First-principles data

r2SCAN gives AgS2 (Cc) a distance to the next valence band of 0.00 eV. r2SCAN gives AuPd6W (P4/mmm) a states at the Fermi level per eV per atom of its element (W 5d) of 0.88, a states at the Fermi level per eV per atom of its element (Pd 4d) of 0.20 and a states at the Fermi level per eV per atom of its element (Au 5d) of 0.20.